Calculated properties

a-In-Zn-O (cation ratio In:Zn = 1:1), O atom (bonded to 1 In and 3 Zn; 3.63 Å from the defect) at interstitial H (charge -1; as a hydroxyl; nearest metals Zn at 2.5 Å, Zn at 2.6 Å, Zn at 2.7 Å, In at 2.9 Å and Zn at 3.2 Å) | LAK on r2SCAN geometries (remark: such values missed their lab check; a learned potential made the glass; it may ionize in a larger cell; metals trap two of the electrons, and in HSE06 such forms are almost never as stable as charge +1) | C_Q(¹⁷O): 3.14 MHz
a-Ga-Zn-O (cation ratio Ga:Zn = 1:2), hydroxyl's O at interstitial H (charge +1) | LAK with a full core hole on r2SCAN geometries (remark: such values missed their lab check; a learned potential made the glass; most sites include a lasting rearrangement of the glass) | center of gravity of the O K-edge absorption between 528 and 548 eV, averaged over the 7 sites with 1 Ga and 1 Zn nearest neighbors (1 eV broadening, calibrated against the experimental ZnO peak): 539.47 eV | center of gravity of the O K-edge absorption between 528 and 548 eV, averaged over the 6 sites with 1 Ga and 2 Zn nearest neighbors (1 eV broadening, calibrated against the experimental ZnO peak): 539.58 eV | E_centroid (O K-edge XAS, 528–548 eV, 1 eV broadening, calibrated to expt. ZnO peak, avg. of the 3 sites bonded to 2 Zn): 539.45 eV | E_centroid (O K-edge XAS, 528–548 eV, 1 eV broadening, calibrated to expt. ZnO peak, avg. of the 9 sites bonded to 3 Zn): 539.30 eV | mean shift of the O K-edge absorption onset relative to the same atom in the defect-free structure (27 sites): 1.81 eV | displacement of the oxygen K-edge absorption threshold energy from the same atom's defect-free value, minimum over 27 sites: 1.13 eV
bare β-Ga2O3(010), surface Ga atom (bonded to 2 O, and to 2 F of the adsorbate; 0.2 Å below the adsorbate-free surface's top heavy atom) beside reacted NF3 (split into NO (with O from the slab, with no bond to the surface) and 3 × F (on Ga)), coverage 0.73 per nm² | r2SCAN on r2SCAN+rVV10 geometries (remark: the surface is metastable, as it has a lower form; other products may be lower) | initial-state Bader charge of Ga (no core hole): 1.98 e | final-state partial charge on Ga from Bader analysis, including the charge of the core hole: 2.36 e
bare 4H-SiC(11-20) with adsorbed WF6, coverage 0.93 per nm², intact | r2SCAN+rVV10 (remark: partly dissociated, with a bond stretched by over 18%; the gap nearly closes, so it's sensitive to the cell and method; at best metastable, as a reacted form is lower in r2SCAN+rVV10) | surface deformation energy: 1.06 eV | E(adsorbate in adsorbed geometry) − E(relaxed free adsorbate): 5.57 eV | interaction term of the adsorption energy, with adsorbate and surface in their deformed geometries: -9.50 eV | nonlocal correlation contribution to the adsorption energy (dispersion): -0.45 eV
O vacancy in the interfacial region of orthorhombic Hf0.5Zr0.5O2(100) on amorphous Al2O3, 0.0 Å into the amorphous Al2O3 from interface 1, total charge +2, reaction: H in the O vacancy + H on a nearby anion → the vacancy + H2 | r²SCAN (remark: one path at one site in one model; not checked against measurements) | forward activation energy: 1.02 eV | back-reaction barrier, E_b,rev: 0.15 eV | ΔE = E_final − E_initial: 0.87 eV
an O vacancy near the interface of amorphous SiO2 on β-Ga2O3(-201), 6.1 Å into the β-Ga2O3 from interface 1, total charge 0, reaction: the O vacancy + H2 → 2 H on its cations | HISS (remark: one path at one site in one model; the H2 is bound to the site; not checked against measurements) | forward activation energy: 0.06 eV | back-reaction barrier, E_b,rev: 2.04 eV | ΔE = E_final − E_initial: -1.98 eV
hydroxylated hexagonal La2O3(0001), with 10.0 OH per nm², band of the Mo-O stretch of OH bonded to two La and Mo (one mode per cell) at the reacting site after the step O-H* + MoO2Cl2 → O-MoO2Cl* + HCl, 1.2 nm² cell | PBEsol (remark: not checked against measurements; one of several forms of this termination; the product may have lower forms; rough, from few k-points) | per-cell infrared absorption intensity summed over x and y in the surface plane: 92 km/mol
corundum (Al2O3), carbon substitutional on oxygen adjacent to a carbon substitutional on aluminum, charge 0, spin 1/2, about C1 symmetry | r2SCAN on HSE06 geometries | total spin population on the Al atoms: 0.08 electrons | total spin population on the C atoms: 0.69 electrons | total spin population on the O atoms: 0.23 electrons
α-cristobalite SiO2(101) with 4.9 NH2 per nm², etch step (*O)SiF3 + HF(g) + HF(g) → *OH + HF(g) + SiF4(g) (HF breaking the last Si-O back bond, with a second HF as the proton's relay; once the site has reacted with 2 HF), 1.63 nm² cell | HSE06-D3(BJ)//r2SCAN+rVV10 (remark: not checked against measurements; a better way to the gas may need less; the surface is metastable, as it has a lower form) | ΔE for desorbing both volatile reaction products: 1.01 eV
wurtzite AlN, sodium substitutional on aluminum, charge -1, spin 1/2, about Cs symmetry, nucleus: N with 3 Al at 1.88 to 1.91 Å and 1 Na at 2.22 Å, with the most spin | DD-PBE0 on HSE06 geometries | ¹⁴N isotropic hyperfine coupling constant: 20.3 MHz | dipolar hyperfine coupling T of ¹⁴N (A∥ = A_iso + 2T): 36.0 MHz | e²Qq/h (¹⁴N): 5.30 MHz | spin-up minus spin-down electron count in the atom's Voronoi cell: 0.762 electrons
amorphous 1:3:6 indium-gallium-zinc oxide, Ga atom (bonded to 4 O; 3.96 Å from the defect) at an O vacancy holding one H (charge -1; as H on metal; the missing O was bonded to 1 Ga and 3 Zn; nearest metals Zn at 1.9 Å, Zn at 2.0 Å, Ga at 2.1 Å, Zn at 2.7 Å and Ga at 2.8 Å) | LAK on r2SCAN geometries (remark: such values missed their lab check; a learned potential made the glass; metals trap two of the electrons, and in HSE06 such forms are almost never as stable as charge +1) | ⁷¹Ga quadrupolar coupling constant C_Q: 21.0 MHz
the aqueous cleavage of the Si-O bond of Si(CH3)F2-OSiH3 (a cluster model of a low-k organosilicate) by acid hydrolysis with H3O⁺, 3 further explicit waters, etchant at 1 mol/L, associative path | DLPNO-CCSD(T)/CBS//B3LYP-D4 plus ωB97M-V/SMD solvation (remark: this method missed its lab check; the change with temperature is unreliable; probably too high, as the hydronium must stay beside the bond) | per-bond log10 TST rate (rate in s⁻¹) for 1 M etchant at T = 80 °C: -4.5 | per-bond log10 TST rate (rate in s⁻¹) for 1 M etchant at T = 160 °C: -3.2
rock-salt MgO, sodium substitutional on magnesium adjacent to a lithium substitutional on magnesium, charge -1, spin 1/2, about Cs symmetry, nucleus: Li with 5 O at 1.98 to 2.20 Å, part of the defect, 2.42 Å from the atom with the most spin | DD-PBE0 on HSE06 geometries (remark: HSE06, which gave the structure, may spread the hole too far) | contact hyperfine coupling to the lithium-7 nucleus: -3.27 MHz | dipolar HFCC A_dip of ⁷Li (A∥ = A_iso + 2A_dip): 1.96 MHz | nuclear quadrupole coupling constant of lithium-7: -0.06 MHz | spin-up minus spin-down electron count in the atom's Voronoi cell: 0.001 electrons
bare RuO2(110) surface, ordered monolayer of the sulfonic acid C12H26O3S (R-SO3H → RSO3* + H*, R = dodecyl, H* on a surface anion) | BEEF-vdW on rev-vdW-DF2 geometries (remark: not checked against measurements; r2SCAN+rVV10's magnetism here may be an artefact; a small difference, which magnifies errors; at one density or more, not every molecule is bonded to the surface; at one density or more, protons moved, so the layer isn't quite the equation's product; at one density or more, without spin, though the layer may be magnetic) | energy change per molecule added on taking the packing density from 3.40 to 5.10 per nm² (negative if energy is released): -1.2 eV
β-Si3N4(0001) with 6.0 NH2 and 6.0 NH per nm², band of the scissor of NH2 bonded to Hf and Si (3 modes per cell) at the reacting site before the step N-H* + N-HfCl3* → (N)2HfCl2* + HCl (earlier: HfCl4 binds at N-H and loses Cl as HCl), 1.5 nm² cell | PBEsol (remark: not checked against measurements) | integrated IR absorption intensity per cell, polarised along the surface normal: 27 km/mol
Se vacancy near the interface of amorphous Al2O3 on monolayer WSe2, 1.6 Å into the monolayer WSe2 from interface 1, at a site bonded to 3 W, Fermi level at the VBM of monolayer WSe2, against trigonal Se | r2SCAN+rVV10 (remark: one site in one model; not checked against measurements) | formation energy of the defect with charge q = -1: 4.22 eV
hydroxylated m-ZrO2(001) with 7.5 bridging OH per nm², reaction O-Zr(C5H5)(NMe2)2* + H2O → O-Zr(C5H5)(NMe2)(OH)* + HNMe2 (co-reactant's ligand exchange; following O-H* + ZrCp(NMe2)3 → O-Zr(C5H5)(NMe2)2* + HNMe2; the grafted Zr is bonded to two O and one OH of the surface), 1.07 nm² cell | r2SCAN+rVV10 | zero-point energy correction to the activation barrier from the adsorbed state: -0.01 eV | ΔZPE (separated reactants → transition state): 0.10 eV | zero-point vibrational energy (ZPVE) correction to the adsorption energy prior to reaction: 0.11 eV | zero-point energy correction to the reaction energy (separated reactants to separated products): 0.05 eV
vapor-phase ligand metathesis of Ru(CH3)2Cl2 with Al(CH3)3 giving Ru(CH3)3Cl and Al(CH3)2Cl | PBE0-D3(BJ) on a saddle from the learned potential OrbMol-v2 (remark: not checked against measurements; DFT didn't confirm this saddle) | relative electronic energy ΔE of the singlet TS (separated reactants as zero): -41.4 kJ/mol
clean germanium (111) surface with a 2×2 array of adatoms, reaction H2O(g) → OH* + H* (dissociative adsorption; OH goes to the Ge adatom and H to the Ge rest atom) at an adatom and the nearest rest atom (bare Ge and bare Ge), 1.66 nm² cell | RPBE//r2SCAN+rVV10 (remark: r2SCAN+rVV10 missed its lab check on barriers) | forward reaction barrier from the adsorbed state: 0.85 eV | ΔE‡ measured from the infinitely separated reactants: 0.81 eV | reverse barrier height E_b,rev: 1.10 eV
adsorbed Pd atom (Pd_ad) on free-standing monolayer 1T-HfSe2 | rev-vdW-DF2 (remark: not checked against measurements) | binding energy of the free neutral atom to the sheet (positive if bound): 3.36 eV
AgCl(100), reaction Ag* + Cl* + CO(g) → Ag vacancy + AgCl(CO)(g) at a top Ag atom (originally bonded to 4 Cl), 1.81 nm² cell | RPBE//r2SCAN+rVV10 (remark: not checked against measurements; the whole slab distorted, so it may not be the real surface) | ΔE_rxn per atom removed (overall reaction): -0.16 eV
surface reaction AlCl3(ads) → AlCl2(ads) + Cl(ads) on Al/Rh-terminated RhAl(110) with 15.8 Rh adatoms per nm², 1.01 nm² cell | optB88-vdW//rev-vdW-DF2 (remark: the same calculation in rev-vdW-DF2 missed its lab check on clean surfaces' barriers; the clean surface's value is doubtful) | change in transition-state energy from the clean surface, with both energies relative to the gas: -0.33 eV
amorphous In-Ga-Zn oxide (In:Ga:Zn = 5:1:6), H atom (neighbours Zn at 1.58 Å (which has 3 O), In at 2.00 Å (4 O); nearest O at 2.45 and 2.76 Å) at an O vacancy holding one H (charge 0; as H on metal; the missing O was bonded to 2 In and 2 Zn; nearest metals In at 1.7 Å, In at 2.1 Å, Zn at 2.5 Å, Zn at 2.7 Å and Zn at 2.9 Å) | HSE06 on r2SCAN geometries (remark: a learned potential made the glass; it may ionize in a larger cell; this form is never the stable one in HSE06) | integrated s spin density within the atom's PAW sphere: 0.017 electrons
amorphous In-Ga-Zn oxide (In:Ga:Zn = 1:2:1), O atom (bonded to 1 In, 1 Ga and 2 Zn at 1.89 to 2.30 Å), defect-free, quenched sample 7 | r²SCAN (remark: such values missed their lab check; a learned potential made the glass) | C_Q(¹⁷O): -3.42 MHz | quadrupole asymmetry parameter η: 0.83